DFT results

formula & case & theory & remark & ΔE$_{B}$(Zr 3d5/2) relative to the substrate line [eV] \\
\hline
OH-terminated m-ZrO$_{2}$($\bar{1}$11) (4.5 bridging OH nm⁻²) & surface Zr atom (bonded to 7 O, and to N of the adsorbate; 1.2 Å below the adsorbate-free surface's top heavy atom) beside the adsorbed product of the step O-H* + SiH2(NEt2)2 → O-SiH2(NEt2)* + HNEt2, 0.75 nm⁻² coverage & HSE06 ΔSCF on r2SCAN+rVV10 geometries & its lab check passed, but had no case like this; the product may have lower forms; less sure for a transition metal in a compound & 0.44 \\